| Crystal | Space group | Method | Remark | Result |
|---|---|---|---|---|
| K$_2$HgO$_2$(101) [I4/mmm] covered by CuAl$_2$(101) [I4/mcm], coincidence cell 3 | - | r²SCAN+rVV10 | this method failed a lab check: work of separation | work of separation 1.04 J/m² |
| SiC(111)A [F$\bar{4}$3m]/Be$_2$C(111) [Fm$\bar{3}$m] interface, coincidence cell 2 | - | r²SCAN+rVV10 with HSE06 band edges | - | valence offset (film less substrate) -0.367 eV; conduction offset (film less substrate) -0.0519 eV |
| Al(111) [Fm$\bar{3}$m]/SrGeO$_3$(11$\bar{1}$) [C2/c] interface, coincidence cell 2 | - | r²SCAN+rVV10 with HSE06 band edges | this method failed a lab check: a barrier's change between two metals on one substrate | electron barrier 0.369 eV; hole barrier 4.90 eV |
| tetragonal Ba$_7$Bi$_3$O$_2$ | I4/mmm, tetragonal | r2SCAN | - | bulk modulus 35 GPa |
| HfB$_{12}$(111) [Fm$\bar{3}$m] covered by Ti$_2$InN(0001) [P6$_3$/mmc] | - | r²SCAN+rVV10 | - | work of separation 8.40 J/m²; shortest distance across 2.36 Å; contact potential -1.26 eV |
| PbS(100) [Fm$\bar{3}$m] covered by GdSb(100) [Fm$\bar{3}$m] | - | r²SCAN+rVV10 | this method failed a lab check: work of separation | work of separation 1.16 J/m² |
| interface of NaTaO$_3$ with Sr$_{0.5}$Ca$_{0.5}$Sn$_{0.25}$Ti$_{0.75}$O$_3$, strained to K$_{0.5}$Ag$_{0.5}$TaO$_3$ (001) | - | a dielectric-dependent hybrid + SOC | - | hole barrier from the first layer into the second -0.0828 eV; calculated first layer's gap 4.17 eV; calculated second layer's gap 3.94 eV |
| Ga$_2$O$_3$(100) [C2/m] covered by La$_2$Pd$_2$O$_5$(110) [P4$_2$/m] | - | r²SCAN+rVV10 | - | work of separation 1.10 J/m²; shortest distance across 1.90 Å; interface dipole -1.18 eV |